{"compound": "tetragonal Na4Sr2O(PO4)2", "space_group": "No. 139", "method": "HSE", "computed band-gap energy [eV]": 5.36}